We ran HSEsol on hexagonal HfSiC2 (P6_3mc, No. 186) and found that its computed lowest direct bandgap is 1.683 eV.
When monoclinic Ni2P3O10 (P2_1/m, No. 11) is calculated with DFT (r2SCAN), the highest spin magnetic moment among all atomic sites is 1.840 μB.